First-principles data

Cr2Pd3Pt5 in Pm, no spin by AM05 -> D(E) averaged from about 0.2 eV below to about 0.2 eV above EF 1.193 states/eV per atom
B1 aluminum nitride, uniaxial strain ∥ [001]: -1.5% by r²SCAN -> harmonic average of the effective mass of holes over crystal directions 0.594 m0, E_strained − E_unstrained 2.398 meV per atom, longitudinal stress in uniaxial tension (+) or compression (−) -6.181 GPa
Ba₂PtNiSb₂ in P6̄m2 by PBEsol -> D(E) averaged from about 0.2 eV below to about 0.2 eV above EF 0.925 states/eV per atom, spin polarisation in the vicinity of the Fermi level -10.74 %, G_VRH 24.36 GPa, Young's modulus E in the Hill approximation 64.50 GPa, single-crystal elastic constant C11 114.6 GPa, single-crystal elastic constant C12 74.44 GPa
BaCe2O4 in Cmcm by PBEsol -> volume 16.7 A^3/atom
Mg₂Hg₂STe₃ in R3m by SevenNet-l3i5 (machine-learned potential) -> volume 33.1 A^3/atom
Al₂SiO₅ in Cmcm by r²SCAN -> conduction-band effective mass 0.41 m0
C3H6N8 in P-1, -1% biaxial strain in the (001) plane by HSE06+D3(BJ) -> computed energy gap 5.22 eV
Rh3Zn2In in P4/mmm by PBEsol -> E_f -0.41 eV atom⁻¹